Compound  Symmetry  Case  Theory  Remark  Formation enthalpy [eV atom⁻¹]
A15 Ta3Ge  -  -  PET-MAD-S 1.6 (machine-learned potential)  -  -0.21
S2 Se5 Sn4 Te1  P3m1, #156  -  HSE06+D3(BJ)  doubtful: it includes the strain energy of another functional's geometry  -0.41
C4 La1 Y1  P4/nmm, #129  superlattice, 2/2 stacking  PBEsol  -  -0.16
Hf1 Mg1 Zr1  P2/m, #10  superlattice, 1/1 stacking  HSE06  doubtful: it includes the strain energy of another functional's geometry  0.02
Cu2 Sc1 Si2 Zr1  P2_1/m, #11  superlattice, 1/1 stacking  PBEsol  -  -0.72
Ba1 Ca2 Cd1 In1 Zn2  R3m, #160  superlattice, 1/1 stacking  r2SCAN  -  -0.33
Cr1 Fe1 Ir1 Pt1  Pmm2, #25  superlattice, 1/1 stacking  r2SCAN  not the ground state  -0.14
Ba2 Cu1 Pt1 Sb2  P-6m2, #187  -  PET-MAD-S 1.6 (machine-learned potential)  -  -0.98
Hf3Zr3GeBi2  P3  2 + 2 superlattice  GAM  doubtful: it relaxed to a cell whose proportions differ from the given one's by over 8%  -0.19
Au1 Cd2 In2 Rh1  P4mm, #99  superlattice, 1/1 stacking  r²SCAN-L  -  -0.21
Ag1 Cu1 Mg4 Ru2  P4/mmm, #123  superlattice, 2/2 stacking  rMS-RPBEl  doubtful: it includes the strain energy of another functional's geometry  0.01
Al2 Ga2 S1 Se3 Te2  Pm, #6  superlattice, 2/2 stacking  PBEsol  -  -0.61
Cd1 Hg1 Se2 Sn2  Pmma, #51  superlattice, 2/2 stacking  r2SCAN  -  -0.23
Ni4 Sn1 U1  F-43m, #216  -  PET-OMat-S (machine-learned potential)  -  -0.24
Cu2C2N2SeS  Pm  1 + 1 superlattice  LDA  doubtful: it includes the strain energy of another functional's geometry  0.23
Fe3Ni3C2  P321  1 + 1 superlattice  SevenNet-l3i5 (machine-learned potential)  -  0.01
NiTe  -  sheet  r²SCAN+D3(BJ)  -  -0.04
Ba4 S1 Se1 Te2  Pmm2, #25  -  LAK  doubtful: it includes the strain energy of another functional's geometry  -2.15
C1 Ti2  P-3m1, #164  -  r²SCAN+SOC  doubtful: it includes the strain energy of another functional's geometry  -0.75
Mo4 Nb1  I4/m, #87  -  PBEsol  -  -0.07
Rh2AlIn  R-3m  2 + 2 superlattice  MACE-MPA-0 (machine-learned potential)  -  -0.71
Co2 Ru1 W1  Pmm2, #25  superlattice, 1/1 stacking  LDA  doubtful: it includes the strain energy of another functional's geometry  -0.06
Mo1 Ru1 Si1  P-6m2, #187  -  LDA  doubtful: it includes the strain energy of another functional's geometry  -0.37
Fe3 Mn1 Ni1 Pd1  Pm, #6  -  PBEsol  doubtful  0.05
Ag1 Bi2 Hg1 Sr2  P3m1, #156  superlattice, 1/1 stacking  HSE06  -  -0.63
LaCuAuGe2  I-4m2  -  HSE06  -  -0.65
Ag1 Li1 Mg1 Y1  I-4m2, #119  superlattice, 3/3 stacking  PBEsol  -  -0.10
Mg1 Sb4 Sn2 Zn1  I-4, #82  superlattice, 1/1 stacking  HSE06  -  -0.16
Au1 Ce1 Si1  P6_3mc, #186  -  TM  doubtful: it includes the strain energy of another functional's geometry  -0.74
BaPt2Ag2Au  Cccm  -  r²SCAN+rVV10  -  -0.37
Ba1 H2 In2 Sn2 Sr1  Pm, #6  superlattice, 1/1 stacking  SevenNet-l3i5 (machine-learned potential)  -  -0.44
La2TaNbO8  Cm  1 + 1 superlattice  WC  doubtful: it includes the strain energy of another functional's geometry  -3.33